Relaxed structures from a DFT study of these cases:
- an O vacancy with added N near the interface of Al2O3 on cation-terminated In0.5Ga0.5As(001)
- an O vacancy near the interface of Al2O3 on cation-terminated In0.5Ga0.5As(001)

They can include metastable forms and reference structures, such as a clean host or a free molecule. Learned potentials proposed many of the starting structures, and made any amorphous part.

A periodic cell (Al58As48Ga28H2In28NO97, net moment 1 μB), relaxed in r2SCAN:
262
Lattice="11.849 0 0 0 11.7451 0 0.4268 0.5867 31.418" pbc="T T T"
In 6.538 5.662 0.013
In 0.525 0.1 0.106
Ga 9.09 3.134 0.07
O 7.893 10.582 0.148
Ga 2.69 3.333 0.253
In 11.431 6.606 0.27
In 6.147 0.057 0.464
Ga 2.952 9.15 0.874
Ga 8.995 9.271 0.875
As 4.406 4.765 1.515
As 7.665 1.817 1.648
As 10.263 4.706 1.649
As 1.718 1.689 1.843
As 1.562 7.464 1.828
As 7.547 7.475 1.764
As 10.575 10.781 1.892
As 4.446 10.632 2.02
In 0.065 3.234 3.125
In 5.948 3.284 3.075
Ga 9.045 0.379 3.226
Ga 3.122 6.092 3.2
Ga 8.907 6.077 3.248
In 6.026 8.976 3.308
In 0.113 9.118 3.327
Ga 3.035 0.358 3.411
As 1.708 4.647 4.64
As 7.665 10.559 4.633
As 4.491 1.815 4.72
As 10.329 1.854 4.717
As 7.542 4.641 4.697
As 4.352 7.604 4.742
As 10.321 7.579 4.676
As 1.708 10.56 4.801
In 6.063 0.266 6.144
In 0.121 6.143 6.13
Ga 8.988 9.087 6.137
In 11.909 0.326 6.171
Ga 3.062 3.23 6.163
Ga 8.944 3.245 6.193
In 6.002 6.153 6.18
Ga 3.05 9.098 6.243
As 1.69 1.773 7.631
As 4.404 4.688 7.642
As 10.346 4.705 7.624
As 7.612 7.647 7.621
As 4.442 10.581 7.645
As 10.326 10.564 7.617
As 7.612 1.751 7.654
As 1.668 7.623 7.656
Ga 3.05 0.301 9.098
Ga 8.978 0.278 9.106
In 6.008 3.231 9.117
In 11.929 3.227 9.112
Ga 3.05 6.157 9.095
Ga 8.993 6.183 9.086
In 6.024 9.107 9.119
In 11.908 9.105 9.112
As 10.345 1.736 10.577
As 4.402 1.771 10.577
As 1.668 4.728 10.56
As 7.627 4.718 10.556
As 4.438 7.593 10.552
As 10.329 7.631 10.596
As 1.663 10.586 10.558
As 7.611 10.579 10.588
Ga 3.028 9.059 11.948
Ga 8.986 3.236 12.017
Ga 3.03 3.268 12.008
In 6.039 0.342 12.051
In 11.929 0.286 12.095
In 6.07 6.189 12.076
In 11.948 6.178 12.081
Ga 8.947 9.091 12.06
As 4.387 10.531 13.358
As 7.609 1.842 13.529
As 1.647 1.87 13.495
As 4.441 4.696 13.481
As 10.329 4.695 13.509
As 1.71 7.668 13.52
As 10.305 10.529 13.526
As 7.631 7.646 13.605
Ga 3.047 0.286 14.744
Ga 3.113 6.18 14.932
In 5.942 9.173 14.949
Ga 8.954 0.303 14.952
In 11.835 8.992 15.027
In 5.977 3.272 15.053
In 11.884 3.292 15.075
Ga 9.055 6.143 15.073
As 1.557 10.752 16.194
As 4.521 1.466 16.295
As 1.83 4.695 16.419
As 7.453 10.719 16.409
As 10.296 1.72 16.458
As 4.474 7.629 16.489
As 7.614 4.686 16.561
As 10.555 7.361 16.616
Ga 9.161 9.147 17.548
Ga 2.858 9.181 17.458
Ga 3.003 2.806 17.579
In 6.615 6.743 17.86
In 11.979 0.393 17.956
Ga 8.817 2.932 17.984
In 6.082 0.407 18.273
O 1.429 8.22 18.258
O 10.016 10.593 18.321
In 1.054 6.161 18.435
O 1.553 2.021 18.502
N 7.692 8.431 18.48
O 7.825 1.544 18.906
O 4.214 3.384 18.892
H 9.586 3.725 19.074
O 2.842 10.161 19.147
O 3.11 6.091 19.498
O 4.414 0.779 19.633
Al 4.412 4.92 19.684
O 5.876 5.934 19.707
Al 1.345 9.24 19.689
O 0.736 4.493 19.756
O 5.77 10.31 19.81
Al 1.167 2.821 20.016
Al 7.218 9.304 20.028
O 11.902 11.664 20.009
Al 10.262 10.652 20.052
O 11.477 9.298 20.24
Al 4.098 10.875 20.204
O 12.039 6.841 20.539
Al 4.386 2.357 20.561
Al 8.052 1.515 20.694
O 6.31 2.372 20.912
O 11.505 2.441 20.864
O 8.812 9.724 20.858
O 9.64 0.493 21.018
O 2.271 8.445 21
O 2.559 2.829 21.101
Al 2.933 6.846 21.053
O 4.568 4.141 21.282
Al 0.479 5.32 21.265
Al 6.034 6.604 21.35
O 6.979 8.079 21.301
O 8.655 3.083 21.528
Al 11.341 8.111 21.494
Al 11.525 0.757 21.586
O 3.278 10.685 21.869
O 7.38 12.049 21.901
Al 10.366 3.234 21.994
Al 6.95 3.686 21.967
O 2.086 5.61 22.046
O 4.418 6.857 21.989
O 4.352 1.309 22.191
O 10.911 4.91 22.243
Al 3.075 4.052 22.415
O 6.895 5.423 22.356
O 9.914 7.509 22.362
Al 8.397 8.553 22.367
O 1.27 0.88 22.463
Al 6.02 1.172 22.617
Al 2.266 9.306 22.56
Al 8.997 11.508 22.708
Al 2.941 0.443 22.831
O 0.453 8.906 22.75
O 10.893 11.281 22.852
O 11.041 2.302 23.322
O 6.629 2.72 23.401
Al 10.229 6.1 23.482
O 8.629 9.939 23.52
O 1.6 3.725 23.607
O 4.176 4.695 23.721
O 2.989 8.134 23.681
Al 1.049 2.044 23.827
Al 3.826 6.525 23.818
O 7.698 7.686 23.817
Al 11.867 10.231 23.857
O 8.916 1.088 23.956
Al 7.182 6.037 24.065
O 1.85 10.36 24.131
O 8.918 5.204 24.213
O 6.205 0.463 24.366
O 2.837 1.31 24.387
O 11.749 6.371 24.398
Al 7.417 1.722 24.604
O 5.374 6.843 24.631
Al 1.183 5.109 24.699
Al 10.334 1.688 24.961
Al 8.271 8.957 25.02
Al 2.46 8.99 25.135
Al 5.07 4.51 25.23
O 2.629 5.956 25.217
O 12.11 1.39 25.259
O 6.802 4.776 25.257
O 6.42 9.558 25.333
O 11.043 9.592 25.262
O 9.551 7.564 25.5
Al 8.546 4.158 25.694
Al 11.455 7.778 25.69
O 10.271 3.38 25.797
Al 5.458 8.172 25.828
Al 3.724 1.417 25.911
Al 6.121 11.221 25.85
O 7.899 2.512 26.038
O 4.686 2.947 25.997
O 1.284 8.32 26.226
O 3.791 8.724 26.239
O 9.777 0.51 26.325
O 1.06 4.299 26.292
O 4.607 11.76 26.547
O 8.628 9.698 26.646
Al 10.317 10.515 26.722
O 4.545 5.33 26.843
Al 0.777 1.03 26.869
Al 2.642 5.092 26.995
O 11.179 6.565 27.036
Al 9.415 6.66 27.019
O 6.583 7.471 27.042
O 2.429 1.465 27.146
Al 11.455 3.664 27.103
O 12.137 11.16 27.095
O 8.724 5.069 27.233
O 6.984 12.055 27.204
Al 8.48 1.306 27.408
Al 2.647 8.07 27.615
Al 4.877 3.647 27.752
O 11.58 2.06 27.885
O 1.947 6.435 27.969
Al 7.644 8.847 27.992
Al 5.61 6.336 28.093
O 3.126 3.798 28.198
O 10.838 9.455 28.221
Al 12.135 6.205 28.445
O 4.189 7.521 28.438
O 8.886 7.482 28.419
O 6.053 9.71 28.39
Al 5.447 12.076 28.364
O 4.942 2.074 28.491
O 8.71 2.7 28.535
O 6.256 4.636 28.473
Al 0.406 10.375 28.636
Al 8.002 4.264 28.714
O 11.781 4.494 28.69
O 2.001 9.492 28.705
Al 3.113 1.938 28.78
O 9.279 12.089 28.87
O 3.737 11.883 29.155
Al 10.673 1.344 29.273
Al 5.23 8.561 29.418
Al 9.992 8.473 29.452
O 8.442 9.516 29.48
O 6.253 7.133 29.71
O 11.451 7.189 29.668
O 11.822 11.729 29.75
Al 3.06 10.454 29.779
Al 8.114 11.168 29.809
O 6.542 11.999 29.838
O 1.739 2.121 29.924
Al 0.664 3.535 30.032
O 8.339 4.787 30.426
O 10.915 2.667 30.562
O 4.226 9.368 30.591
H 4.138 3.26 30.688
O 1.513 4.656 31.069
O 10.445 8.802 31.174
O 2.176 10.757 31.264

A periodic cell (Al58As48Ga28H2In28NO97, charge -1), relaxed in r2SCAN:
262
Lattice="11.849 0 0 0 11.7451 0 0.4268 0.5867 31.418" pbc="T T T"
In 6.541 5.656 0.012
In 0.528 0.096 0.107
Ga 9.093 3.128 0.064
O 7.895 10.581 0.143
Ga 2.694 3.328 0.251
In 11.435 6.603 0.27
In 6.15 0.057 0.459
Ga 2.956 9.15 0.875
Ga 8.996 9.269 0.869
As 4.409 4.764 1.511
As 7.667 1.818 1.643
As 10.264 4.703 1.643
As 1.72 1.688 1.842
As 1.565 7.464 1.826
As 7.549 7.474 1.759
As 10.576 10.78 1.888
As 4.449 10.633 2.018
In 0.068 3.235 3.126
In 5.952 3.285 3.075
Ga 9.048 0.381 3.223
Ga 3.126 6.093 3.199
Ga 8.911 6.078 3.245
In 6.03 8.978 3.308
In 0.116 9.12 3.327
Ga 3.039 0.359 3.411
As 1.712 4.65 4.635
As 7.668 10.564 4.627
As 4.495 1.816 4.717
As 10.332 1.855 4.713
As 7.546 4.644 4.693
As 4.356 7.605 4.737
As 10.325 7.58 4.671
As 1.712 10.563 4.798
In 6.068 0.269 6.148
In 0.126 6.147 6.132
Ga 8.993 9.094 6.134
In 11.913 0.33 6.175
Ga 3.067 3.235 6.162
Ga 8.948 3.248 6.194
In 6.007 6.156 6.183
Ga 3.055 9.101 6.244
As 1.695 1.78 7.625
As 4.409 4.691 7.639
As 10.351 4.71 7.618
As 7.615 7.66 7.611
As 4.447 10.583 7.642
As 10.33 10.566 7.614
As 7.616 1.756 7.651
As 1.673 7.628 7.653
Ga 3.055 0.309 9.098
Ga 8.981 0.282 9.111
In 6.012 3.235 9.124
In 11.935 3.233 9.115
Ga 3.058 6.163 9.099
Ga 8.999 6.199 9.078
In 6.029 9.113 9.128
In 11.915 9.112 9.118
As 7.631 4.744 10.534
As 10.35 1.741 10.569
As 4.406 1.772 10.576
As 1.674 4.736 10.556
As 4.445 7.596 10.555
As 10.335 7.636 10.591
As 1.672 10.595 10.551
As 7.617 10.583 10.589
Ga 3.036 3.275 12.013
Ga 8.99 3.266 11.993
Ga 3.038 9.07 11.954
In 6.038 0.34 12.063
In 11.932 0.286 12.098
In 6.083 6.196 12.092
In 11.959 6.189 12.089
Ga 8.954 9.093 12.07
As 4.4 10.521 13.372
As 1.652 1.871 13.489
As 7.606 1.891 13.482
As 4.44 4.707 13.482
As 10.34 4.698 13.497
As 1.713 7.686 13.517
As 10.306 10.542 13.524
As 7.642 7.65 13.615
Ga 3.049 0.284 14.744
Ga 8.927 0.36 14.9
Ga 3.137 6.216 14.943
In 11.824 8.989 15.041
In 5.969 9.188 14.992
In 5.963 3.264 15.057
In 11.905 3.31 15.076
Ga 9.076 6.136 15.085
As 1.565 10.741 16.195
As 4.52 1.447 16.302
As 10.305 1.73 16.425
As 1.856 4.703 16.412
As 7.552 10.735 16.353
As 4.513 7.611 16.519
As 7.613 4.672 16.55
As 10.54 7.376 16.634
Ga 2.874 9.16 17.451
Ga 9.082 9.176 17.537
Ga 2.998 2.795 17.565
In 11.933 0.354 17.939
In 6.719 6.735 17.913
Ga 8.821 2.923 17.963
In 6.123 0.344 18.235
O 1.435 8.215 18.255
O 10.041 10.589 18.33
In 0.98 6.168 18.388
O 1.538 2.011 18.477
N 7.777 8.34 18.584
O 7.832 1.54 18.898
O 4.211 3.373 18.885
H 9.59 3.713 19.058
O 2.861 10.141 19.146
O 3.102 6.072 19.488
O 4.437 0.761 19.62
O 0.72 4.487 19.728
Al 4.411 4.913 19.672
O 5.88 5.914 19.725
Al 1.355 9.234 19.684
O 5.793 10.292 19.813
Al 1.159 2.815 19.987
Al 7.239 9.257 20.029
O 11.911 11.659 20.006
Al 10.268 10.636 20.056
Al 4.122 10.859 20.192
O 11.493 9.296 20.252
Al 4.386 2.343 20.532
O 12.022 6.832 20.533
Al 8.055 1.51 20.681
O 6.311 2.361 20.909
O 11.51 2.436 20.863
O 8.821 9.74 20.912
O 9.646 0.499 21.015
Al 2.926 6.828 21.034
O 2.268 8.429 21.001
O 2.549 2.821 21.08
Al 0.474 5.308 21.24
O 4.569 4.122 21.275
Al 6.031 6.608 21.353
O 6.954 8.096 21.361
O 8.652 3.084 21.522
Al 11.333 8.102 21.491
Al 11.529 0.746 21.57
O 3.282 10.674 21.866
O 7.383 12.049 21.898
Al 10.363 3.223 21.983
Al 6.94 3.688 21.951
O 2.077 5.594 22.035
O 4.405 6.841 21.987
O 4.346 1.311 22.18
O 10.915 4.897 22.234
Al 3.075 4.037 22.395
O 6.892 5.422 22.362
O 9.91 7.501 22.374
Al 8.392 8.554 22.387
O 1.268 0.871 22.46
Al 6.019 1.179 22.591
Al 2.266 9.294 22.555
Al 8.996 11.484 22.684
Al 2.942 0.438 22.815
O 0.451 8.882 22.757
O 10.897 11.269 22.843
O 11.039 2.306 23.324
O 6.629 2.722 23.392
Al 10.236 6.081 23.467
O 8.631 9.936 23.547
O 1.606 3.711 23.606
O 4.171 4.684 23.714
O 2.99 8.125 23.683
Al 1.044 2.034 23.817
Al 3.825 6.515 23.802
O 7.703 7.679 23.847
Al 11.864 10.216 23.849
O 8.921 1.069 23.947
Al 7.188 6.028 24.065
O 1.844 10.347 24.132
O 8.924 5.198 24.218
O 6.2 0.464 24.357
O 2.839 1.294 24.381
O 11.745 6.356 24.401
Al 7.424 1.714 24.58
O 5.367 6.83 24.632
Al 1.184 5.096 24.688
Al 10.332 1.677 24.95
Al 8.274 8.952 25.034
Al 2.455 8.979 25.132
Al 5.069 4.51 25.22
O 2.627 5.944 25.214
O 12.11 1.382 25.254
O 6.803 4.771 25.261
O 6.417 9.556 25.341
O 11.046 9.586 25.264
O 9.554 7.568 25.523
Al 8.546 4.149 25.691
Al 11.451 7.766 25.689
O 10.269 3.369 25.802
Al 5.456 8.164 25.82
Al 6.122 11.223 25.839
Al 3.726 1.412 25.899
O 7.9 2.498 26.022
O 4.681 2.946 25.993
O 1.282 8.309 26.229
O 3.788 8.715 26.239
O 9.78 0.503 26.324
O 1.06 4.29 26.287
O 4.61 11.76 26.546
O 8.627 9.697 26.658
Al 10.318 10.508 26.718
O 4.543 5.326 26.842
Al 0.779 1.022 26.86
Al 2.64 5.085 26.985
O 11.181 6.551 27.039
Al 9.417 6.65 27.027
O 6.578 7.468 27.044
O 2.431 1.458 27.139
Al 11.457 3.655 27.099
O 12.139 11.154 27.097
O 8.72 5.061 27.233
O 6.985 12.047 27.203
Al 8.479 1.3 27.398
Al 2.646 8.061 27.611
Al 4.873 3.643 27.745
O 11.585 2.051 27.883
O 1.949 6.425 27.969
Al 7.642 8.841 27.996
Al 5.604 6.331 28.091
O 3.123 3.792 28.193
O 10.841 9.447 28.221
Al 12.138 6.195 28.445
O 4.186 7.515 28.442
O 8.885 7.473 28.427
O 6.056 9.705 28.402
Al 5.449 12.073 28.356
O 4.942 2.071 28.488
O 8.692 2.692 28.528
O 6.25 4.632 28.473
Al 0.409 10.366 28.634
Al 7.995 4.258 28.71
O 11.782 4.484 28.689
O 2.004 9.485 28.706
Al 3.113 1.931 28.771
O 9.282 12.086 28.869
O 3.74 11.877 29.15
Al 10.682 1.33 29.269
Al 5.229 8.553 29.42
Al 9.994 8.467 29.451
O 8.446 9.511 29.483
O 6.251 7.125 29.711
O 11.454 7.181 29.669
Al 3.063 10.448 29.777
Al 8.114 11.165 29.804
O 11.827 11.717 29.751
O 6.543 11.998 29.834
O 1.743 2.112 29.921
Al 0.668 3.526 30.027
O 8.339 4.781 30.421
O 10.918 2.657 30.556
O 4.227 9.363 30.593
H 4.141 3.255 30.685
O 1.516 4.648 31.064
O 10.451 8.799 31.172
O 2.18 10.756 31.263

A periodic cell (Al58As48Ga28H2In28NO97, charge +1), relaxed in r2SCAN:
262
Lattice="11.849 0 0 0 11.7451 0 0.4268 0.5867 31.418" pbc="T T T"
In 6.54 5.656 0.007
In 0.52 0.102 0.091
Ga 9.094 3.134 0.072
O 7.893 10.578 0.145
Ga 2.684 3.33 0.245
In 11.434 6.602 0.264
In 6.148 0.053 0.462
Ga 2.951 9.149 0.867
Ga 8.996 9.268 0.869
As 4.406 4.76 1.512
As 7.667 1.812 1.648
As 10.267 4.706 1.65
As 1.718 1.681 1.837
As 1.564 7.459 1.825
As 7.55 7.469 1.761
As 10.575 10.779 1.889
As 4.446 10.627 2.018
In 0.068 3.228 3.116
In 5.948 3.279 3.066
Ga 9.046 0.374 3.222
Ga 3.125 6.087 3.193
Ga 8.909 6.071 3.243
In 6.027 8.97 3.299
In 0.114 9.114 3.316
Ga 3.035 0.351 3.404
As 1.711 4.64 4.637
As 7.665 10.55 4.633
As 4.491 1.811 4.715
As 10.332 1.851 4.714
As 7.544 4.633 4.694
As 4.355 7.6 4.74
As 10.323 7.576 4.673
As 1.71 10.551 4.798
In 6.063 0.261 6.135
In 0.124 6.137 6.119
Ga 8.991 9.079 6.134
In 11.91 0.319 6.16
Ga 3.064 3.222 6.157
Ga 8.947 3.239 6.189
In 6.005 6.146 6.171
Ga 3.052 9.091 6.239
As 1.691 1.763 7.627
As 4.406 4.683 7.638
As 10.349 4.703 7.622
As 7.615 7.634 7.622
As 4.442 10.579 7.643
As 10.33 10.558 7.615
As 7.614 1.743 7.651
As 1.669 7.613 7.655
Ga 3.05 0.292 9.097
Ga 8.982 0.27 9.102
In 6.014 3.227 9.109
In 11.935 3.222 9.101
Ga 3.053 6.146 9.093
Ga 8.995 6.172 9.09
In 6.027 9.102 9.107
In 11.911 9.096 9.105
As 4.442 7.59 10.544
As 10.35 1.733 10.57
As 4.401 1.772 10.572
As 1.669 4.719 10.561
As 7.627 4.705 10.566
As 10.33 7.629 10.598
As 1.661 10.579 10.562
As 7.612 10.571 10.584
Ga 3.032 9.046 11.944
In 6.044 0.34 12.041
Ga 8.994 3.217 12.023
Ga 3.036 3.263 12.013
In 11.931 0.285 12.094
In 6.074 6.192 12.073
In 11.946 6.171 12.079
Ga 8.949 9.089 12.063
As 4.389 10.534 13.346
As 7.602 1.827 13.54
As 1.648 1.866 13.497
As 4.442 4.7 13.478
As 10.33 4.684 13.509
As 1.712 7.658 13.515
As 10.295 10.538 13.531
As 7.633 7.647 13.611
Ga 3.053 0.282 14.751
Ga 3.109 6.173 14.941
In 11.852 9.012 15.009
In 5.928 9.162 14.956
Ga 8.94 12.022 14.998
In 5.997 3.296 15.051
In 11.876 3.272 15.079
Ga 9.048 6.125 15.076
As 1.562 10.758 16.202
As 4.546 1.479 16.273
As 1.825 4.677 16.414
As 7.36 10.753 16.449
As 10.292 1.71 16.475
As 4.466 7.619 16.491
As 7.619 4.694 16.581
As 10.6 7.336 16.575
Ga 2.859 9.176 17.458
Ga 3.02 2.8 17.601
Ga 9.26 9.038 17.659
In 6.622 6.766 17.869
In 12.007 0.416 17.972
Ga 8.824 2.932 18.004
O 1.431 8.205 18.247
In 6.065 0.437 18.344
O 9.995 10.578 18.316
N 7.663 8.495 18.422
O 1.566 2.03 18.517
In 1.103 6.143 18.457
O 7.829 1.547 18.919
O 4.228 3.387 18.898
H 9.592 3.735 19.084
O 2.836 10.154 19.144
O 3.126 6.09 19.504
O 4.374 0.788 19.629
Al 4.431 4.92 19.696
O 5.886 5.943 19.708
Al 1.348 9.215 19.686
O 0.744 4.5 19.768
O 5.768 10.342 19.811
Al 1.167 2.828 20.036
Al 7.221 9.324 20.007
O 11.874 11.694 20.011
Al 10.26 10.677 20.057
O 11.479 9.309 20.222
Al 4.081 10.877 20.212
O 12.037 6.85 20.534
Al 4.38 2.356 20.583
Al 8.046 1.524 20.714
O 8.815 9.732 20.839
O 6.299 2.364 20.905
O 11.495 2.462 20.862
O 9.628 0.508 21.027
O 2.276 8.437 20.997
O 2.567 2.84 21.108
Al 2.946 6.844 21.064
O 4.582 4.139 21.294
Al 0.472 5.334 21.277
O 6.981 8.095 21.276
Al 6.043 6.618 21.355
O 8.639 3.094 21.535
Al 11.334 8.124 21.485
Al 11.508 0.786 21.609
O 3.267 10.681 21.864
O 7.371 12.047 21.905
Al 10.352 3.252 21.999
Al 6.919 3.69 21.969
O 2.087 5.614 22.045
O 4.427 6.86 21.995
O 4.346 1.288 22.191
O 10.904 4.924 22.249
Al 3.073 4.06 22.428
O 6.893 5.429 22.356
O 9.911 7.522 22.354
Al 8.393 8.563 22.358
O 1.269 0.889 22.459
Al 6.011 1.156 22.635
Al 2.26 9.302 22.557
O 0.45 8.92 22.736
Al 8.99 11.519 22.72
Al 2.93 0.43 22.844
O 10.885 11.288 22.854
O 11.037 2.289 23.304
O 6.608 2.716 23.401
Al 10.221 6.123 23.494
O 8.624 9.944 23.513
O 1.594 3.733 23.608
O 4.176 4.699 23.727
O 2.984 8.135 23.68
Al 1.054 2.049 23.83
Al 3.828 6.53 23.833
O 7.694 7.691 23.801
Al 11.866 10.238 23.854
O 8.903 1.103 23.958
Al 7.178 6.042 24.066
O 1.853 10.369 24.121
O 8.915 5.209 24.212
O 6.202 0.461 24.374
O 2.834 1.315 24.389
O 11.754 6.383 24.393
Al 7.404 1.732 24.615
O 5.377 6.849 24.635
Al 1.18 5.118 24.704
Al 10.331 1.688 24.957
Al 8.267 8.958 25.014
Al 2.463 9 25.134
Al 5.072 4.504 25.234
O 2.629 5.96 25.221
O 12.107 1.395 25.256
O 6.802 4.775 25.253
O 6.422 9.558 25.331
O 11.044 9.594 25.256
O 9.553 7.56 25.482
Al 8.547 4.161 25.69
Al 11.46 7.786 25.688
O 10.271 3.381 25.784
Al 5.459 8.175 25.835
Al 3.722 1.416 25.916
Al 6.119 11.216 25.858
O 7.893 2.518 26.048
O 4.689 2.941 25.998
O 1.287 8.328 26.222
O 3.793 8.731 26.236
O 9.774 0.51 26.317
O 1.057 4.303 26.293
O 8.631 9.693 26.641
O 4.603 11.758 26.55
Al 10.316 10.516 26.72
O 4.548 5.326 26.843
Al 0.772 1.034 26.869
Al 2.644 5.093 26.999
O 11.181 6.573 27.029
Al 9.417 6.661 27.01
O 6.59 7.467 27.04
O 2.425 1.467 27.147
Al 11.449 3.667 27.099
O 12.133 11.163 27.09
O 8.734 5.066 27.23
O 6.981 12.057 27.205
Al 8.481 1.301 27.405
Al 2.647 8.074 27.612
Al 4.88 3.645 27.754
O 11.576 2.065 27.881
O 1.947 6.438 27.968
Al 7.647 8.841 27.99
Al 5.616 6.331 28.091
O 3.127 3.799 28.198
O 10.838 9.456 28.219
Al 12.135 6.208 28.439
O 4.193 7.52 28.429
O 8.891 7.48 28.412
O 6.057 9.707 28.386
Al 5.443 12.078 28.366
O 4.942 2.074 28.495
O 8.747 2.695 28.537
O 6.268 4.629 28.467
Al 0.402 10.383 28.635
Al 8.016 4.257 28.71
O 11.777 4.497 28.687
O 1.998 9.496 28.701
Al 3.111 1.939 28.78
O 9.272 12.079 28.861
O 3.735 11.885 29.157
Al 10.649 1.362 29.264
Al 9.994 8.47 29.449
Al 5.23 8.559 29.414
O 8.441 9.507 29.483
O 6.252 7.128 29.708
O 11.45 7.188 29.666
O 11.809 11.741 29.743
Al 3.057 10.453 29.775
Al 8.11 11.159 29.806
O 6.54 11.995 29.838
O 1.739 2.127 29.926
Al 0.659 3.538 30.028
O 8.341 4.78 30.425
O 10.913 2.671 30.564
O 4.224 9.367 30.586
H 4.14 3.264 30.685
O 1.506 4.657 31.071
O 10.449 8.799 31.173
O 2.171 10.756 31.261
